First-principles data

r2SCAN run on N3 Nb1 Th1 [Cmcm] finished: crystal density = 8.13 g/cm^3, decomposition energy (negative if stable) = 48 meV/atom, cohesive energy = 6.90 eV/atom